[DD-r²SCANH with spin-orbit coupling] zinc-blende beryllium selenide: excess of the least direct gap over the band gap by DD-r2SCANH = 2.02 eV